When rhombohedral Ba3Be3AsP2H3 in R3 is calculated with SCAN+rVV10, the electron effective mass is 0.87 m_e.